First-principles data

We ran HSE06 hybrid DFT on Mn_Ga–Nᵢ in wurtzite gallium mononitride (charge -1, spin 2, about Cs symmetry, nucleus: Ga with 4 N at 1.89 to 1.96 Å, 3.21 Å from the atom with the most spin, mean of 2 alike) (remark: the isotropic part lacks core polarization) and found that its A_iso(⁶⁹Ga) is 8.57 MHz and its ⁶⁹Ga anisotropic hyperfine parameter b (A∥ = a + 2b) is 0.49 MHz.